Calculated properties

chlorine-terminated Si<sub>0.5</sub>Ge<sub>0.5</sub> (100) in the 2×1 reconstruction with singly capped dimer atoms, recoil ejection of SiCl from the surface, individual trajectory after a 7.69 eV surface-normal kick toward the vacuum on SiCl as a whole, linked to the slab by 3 Si–Ge bonds, its Si located 2.03 Å below the uppermost atom, 1.22 nm² cell at 0 K
functional: r²SCAN molecular dynamics
perpendicular kinetic energy E<sub>⊥</sub> of SiCl at 125.2 fs: 1.18 eV
perpendicular kinetic energy E<sub>⊥</sub> of SiCl at 150.55 fs: 1.00 eV
perpendicular kinetic energy E<sub>⊥</sub> of SiCl at 179.85 fs: 0.87 eV

initially clean asymmetric-dimer Si(100)-p(2×2) with Cl added to a coverage of 3.4 × 10¹⁴ atoms/cm², recoil ejection of SiCl from the surface, SiCl group with 3 Si–Si bonds to the solid and its Si at 1.94 Å below the outermost atom, launched as a whole with 9.252 eV along the outward normal, 1.18 nm² surface cell, T = 0 K, single trajectory
functional: r²SCAN molecular dynamics
perpendicular kinetic energy E<sub>⊥</sub> of SiCl at 119.84 fs: 0.80 eV
perpendicular kinetic energy E<sub>⊥</sub> of SiCl at 157.23 fs: 0.61 eV